First-principles data

SCAN+rVV10 predicts that NaBiS2 (R-3m) has a ΔH<sub>f</sub> of -0.58 eV/atom.